{"formula": "monoclinic Ca₂Co₃Cu₃La₃Li", "sg": "No. 5", "xc": "PET-OMat-S (machine-learned potential)", "E_f [eV/atom]": -0.02}
{"formula": "hexagonal N₆Ta₂VZr₃", "sg": "No. 187", "xc": "PET-OMat-S (machine-learned potential)", "compression modulus [GPa]": 272}
{"formula": "trigonal Ge₅S₅SnTe", "sg": "No. 156", "xc": "r2SCAN", "remark": "doubtful: it relaxed to a cell whose proportions differ from the given one's by over 8%", "c44 [GPa]": 8.26, "Poisson's ratio from the Hill-averaged bulk and shear moduli": 0.286, "longitudinal wave speed cL in a polycrystal [km/s]": 2.626, "aggregate shear-wave velocity VS [km/s]": 1.437, "θD from the mean sound velocity [K]": 161.3}
{"formula": "monoclinic AsIn₅P₃Sb", "sg": "No. 8", "xc": "evGW@r2SCAN", "computed energy band gap [eV]": 0.67}
{"formula": "hexagonal SrZn₂", "sg": "No. 191", "xc": "r2SCAN", "lowest q = 0 optical phonon frequency ν_opt (minus sign if imaginary) [cm⁻¹]": 112.8}
{"formula": "ScZr3", "sg": "P4/mmm", "xc": "r2SCAN", "mean atomic volume [Å³/atom]": 23.7}
{"formula": "wurtzite GaN", "case": "-1.2% uniaxial strain along [1-100]", "expt.": "unstrained GaN (2H, P63mc): band gap 3.39 eV (300 K)", "xc": "PBEsol+D3", "computed energy band gap [eV]": 1.93}
{"formula": "Na4RaP2", "sg": "R-3m", "xc": "PBEsol", "θD from the mean sound velocity [K]": 260.4}
{"formula": "Cs2Ag2HfSe3S", "sg": "P1", "xc": "ωB97X", "computed energy band gap [eV]": 7.08}
{"formula": "cubic FNSr₂", "sg": "No. 227", "xc": "r2SCAN", "remark": "doubtful", "orientationally averaged effective hole mass (harmonic average) [m₀]": 5.522}
{"formula": "orthorhombic La₂NiPtZn₄", "sg": "No. 38", "case": "on the lattice of La2PtAuZn4", "xc": "r2SCAN", "average nearest-neighbor distance ⟨dNN⟩ [Å]": 2.619, "mean distance d_avg of the 9 nearest atoms from the Ni site [Å]": 2.776}
{"formula": "TiTa2SiC4", "sg": "P3m1", "xc": "PBEsol", "E_f [eV/atom]": -0.04}